At the r²SCAN level, ordered Zr3.5Ti0.5CoAg3 (I4mm) (remark: doubtful) shows a mean density of states in a window of roughly ±0.4 eV centred on E_F of 0.923 states/eV per atom and a maximum local spin moment of 1.469 Bohr magnetons.
According to HSE, FrNa2SbS4 (I-42m) has an a of 7.369 Å, a lattice constant c of 9.184 Å, a mass per unit volume of 3.456 g/cc, a mean nearest-neighbour (NN) spacing of 2.621 Å and a minimum atomic pair distance r_min of 2.337 Å.
At the GGA-PBEsol level, Ca5 Pd4 Rh1 (P4/mmm) shows a bulk modulus K of 67 GPa.
According to r²SCAN+SOC, neutral Vac_{Pd} (site 4 of 4) in Nb1 Pd9 Ti2 (P4/mmm) (48-site supercell, all Δμ = 0 relative to the elemental phases) (remark: doubtful: it includes the strain energy of another functional's geometry) has an E_form of 2.10 eV.
At the AM05 level, Ag5Cu (Amm2) (remark: doubtful: it includes the strain energy of another functional's geometry) shows a ΔH_f of 0.07 eV/atom.
According to GGA-PBEsol, a neutral Pt vacancy in Zr2TiPtSi4 (Pm) (32-atom cell, from the pure elements) has an E_form of 1.97 eV.
According to GGA-PBEsol, Mn2 O8 Sn1 Sr2 (C2/m) has a bulk modulus K of 126 GPa.
At the r²SCAN level, a (100) slab of Co3 Fe1 Sc4 (I4/mmm) (8.7 Å slab) shows a surface energy per unit area of 1.55 J m⁻².